Simulation summary

* CuPtNb (P-6m2): r²SCAN permittivity at 633 nm (ε1) 3.0, permittivity at 633 nm (ε2) 19
* BaCuZn (C2/m): r²SCAN permittivity at 633 nm (ε1) -7.7, permittivity at 633 nm (ε2) 13
* Al<sub>3</sub>Ag<sub>4</sub>MgY<sub>2</sub> (P-4m2): r²SCAN permittivity at 633 nm (ε1) -7.8, permittivity at 633 nm (ε2) 6.8
* Mg2TiPd8 (C2/m): r²SCAN permittivity at 633 nm (ε1) -7.8, permittivity at 633 nm (ε2) 32
* Hf<sub>5</sub>Ge<sub>3</sub>B (P6<sub>3</sub>/mcm): r²SCAN permittivity at 633 nm (ε1) 11, permittivity at 633 nm (ε2) 15
* Ag<sub>3</sub>MgSr<sub>2</sub>As<sub>4</sub> (P-4m2): r²SCAN permittivity at 633 nm (ε1) 9.9, permittivity at 633 nm (ε2) 5.3
* Ru<sub>2</sub>NiTi<sub>3</sub> (P4/mmm): r²SCAN permittivity at 633 nm (ε1) 13, permittivity at 633 nm (ε2) 28
* Rh<sub>5</sub>TiZr<sub>2</sub> (Pbam): r²SCAN permittivity at 633 nm (ε1) 6.6, permittivity at 633 nm (ε2) 24
* Rh<sub>2</sub>HfYb (P4/mmm): r²SCAN permittivity at 633 nm (ε1) -3.4, permittivity at 633 nm (ε2) 13
* YPdAs (P63/mmc): r²SCAN permittivity at 633 nm (ε1) 7.9, permittivity at 633 nm (ε2) 19
* Y2Rh3CuGa4 (P-4m2): r²SCAN permittivity at 633 nm (ε1) -7.1, permittivity at 633 nm (ε2) 12
* Pt<sub>5</sub>Pd<sub>7</sub> (C2/m): r²SCAN permittivity at 633 nm (ε1) -22, permittivity at 633 nm (ε2) 17